Task: estimate the DFT-PBEsol result for the (11-20) facet of BiSnCuAu in #156 (d_slab = 4.4 Å).
Answer: average DOS within approximately ±0.2 eV of the Fermi level 0.488 states/eV per atom

Task: estimate the DFT (LDA) result for the (101) facet of Mo5V4Ta in #123 (d_slab = 9.0 Å).
Answer: average DOS within approximately ±0.2 eV of the Fermi level 0.948 states/eV per atom

Task: estimate the DFT-r2SCAN result for the (001) facet of W6V5Ti in #71 (d_slab = 19.5 Å).
Answer: average DOS within approximately ±0.2 eV of the Fermi level 0.968 states/eV per atom

Task: estimate the HSEsol result for the (10-10) facet of AlGa2Pd4Ca in #166 (d_slab = 6.2 Å).
Answer: average DOS within approximately ±0.2 eV of the Fermi level 0.380 states/eV per atom

Q: What does r2SCAN+rVV10 give for the (0001) facet of CuSe2 in #194 (d_slab = 9.7 Å)?
A: The average DOS within approximately ±0.2 eV of the Fermi level is 0.889 states/eV per atom.

Task: estimate the DFT-r2SCAN result for ScPd7Ge2 in I4/mmm.
Answer: average DOS within approximately ±0.2 eV of the Fermi level 0.315 states/eV per atom

Q: What does DFT-PBEsol give for the (001) facet of Mn4CaGe6 in #121 (d_slab = 4.4 Å)?
A: The average DOS within approximately ±0.2 eV of the Fermi level is 0.762 states/eV per atom, the spin polarization around the Fermi energy is -9.26 % and the largest on-site spin moment is 2.217 μ_B.

Q: What does DFT (LDA) give for the (11-20) facet of Cu2UP2 in #164 (d_slab = 3.8 Å)?
A: The average DOS within approximately ±0.2 eV of the Fermi level is 1.600 states/eV per atom, the spin polarization around the Fermi energy is 95.94 % and the largest on-site spin moment is 1.828 μ_B.

Q: What does DFT-HSE06 give for the (001) facet of Sn2In2Ag5 in #2 (d_slab = 11.2 Å)?
A: The average DOS within approximately ±0.2 eV of the Fermi level is 0.291 states/eV per atom.

Q: What does DFT-HSE06 give for the (11-20) facet of Cu7Ag2 in #148 (d_slab = 9.1 Å) (remark: doubtful)?
A: The average DOS within approximately ±0.2 eV of the Fermi level is 0.249 states/eV per atom.

Task: estimate the DFT-r2SCAN result for a (10-10) film of Zr3Mn3Ge2Si (about 11 Å thick (on the ordered crystal's own axes), with Sn for the outermost Ge).
Answer: average DOS within approximately ±0.2 eV of the Fermi level 0.620 states/eV per atom, spin polarization around the Fermi energy -12.88 % and largest on-site spin moment 3.191 μ_B

Q: What does DFT-HSE06 give for HfZr2 in P6/mmm?
A: The average DOS within approximately ±0.2 eV of the Fermi level is 0.528 states/eV per atom and the Fermi velocity averaged over the Fermi surface is 4.116 10⁵ m/s.

Q: What does DFT-HSE06 give for NiPt2 in #139?
A: The average DOS within approximately ±0.2 eV of the Fermi level is 0.351 states/eV per atom, the spin polarization around the Fermi energy is -19.90 % and the largest on-site spin moment is 1.309 μ_B.

Q: What does DFT-HSE06 give for the (111) facet of Sn2Sc6O in #225 (d_slab = 15.3 Å)?
A: The average DOS within approximately ±0.2 eV of the Fermi level is 0.964 states/eV per atom.

Q: What does vdW-DF3-opt2 give for Zn5Au2Ca in #71?
A: The average DOS within approximately ±0.2 eV of the Fermi level is 0.377 states/eV per atom.

Task: estimate the DFT-r2SCAN result for the (010) facet of Al5Rh6Mn in #65 (d_slab = 12.6 Å).
Answer: average DOS within approximately ±0.2 eV of the Fermi level 0.316 states/eV per atom, spin polarization around the Fermi energy 3.84 % and largest on-site spin moment 3.889 μ_B

Q: What does DFT-r2SCAN give for a (001) film of Ir4In2CaGe4 (film thickness ~13 Å, plane indexed on the ordered lattice, Pb replacing the outermost Ge atoms)?
A: The average DOS within approximately ±0.2 eV of the Fermi level is 0.407 states/eV per atom.

Task: estimate the DFT-HSE06 result for a (10-10) film of AlAg5 (film thickness ca. 9 Å, Miller–Bravais indices {11-20} in the hexagonal parent, Au substitution at the outermost Ag positions).
Answer: average DOS within approximately ±0.2 eV of the Fermi level 0.224 states/eV per atom

Q: What does DFT-HSE06 give for the (010) surface of Zr5FePt2 in Pbam (10.3 Å film)?
A: The average DOS within approximately ±0.2 eV of the Fermi level is 0.592 states/eV per atom.

Task: estimate the EV93 result for the (110) surface of Hf2MnRh in Fm-3m (6.7 Å film).
Answer: average DOS within approximately ±0.2 eV of the Fermi level 0.906 states/eV per atom, spin polarization around the Fermi energy -37.66 % and largest on-site spin moment 2.786 μ_B

Q: What does DFT-r2SCAN give for the (100) facet of InPd2La2 in #127 (d_slab = 7.8 Å) (remark: doubtful)?
A: The average DOS within approximately ±0.2 eV of the Fermi level is 0.671 states/eV per atom.

Q: What does DFT-r2SCAN give for the (001) surface of Fe2Al in I41/amd (11.2 Å film)?
A: The average DOS within approximately ±0.2 eV of the Fermi level is 0.513 states/eV per atom, the spin polarization around the Fermi energy is -24.09 % and the largest on-site spin moment is 2.798 μ_B.

Q: What does HISS give for TiNiAl2 in P3m1?
A: The average DOS within approximately ±0.2 eV of the Fermi level is 0.219 states/eV per atom and the Fermi velocity averaged over the Fermi surface is 2.690 10⁵ m/s.

Q: What does r2SCAN+rVV10 give for the (001) facet of Ni4TaP2 in #136 (d_slab = 5.2 Å)?
A: The average DOS within approximately ±0.2 eV of the Fermi level is 0.844 states/eV per atom.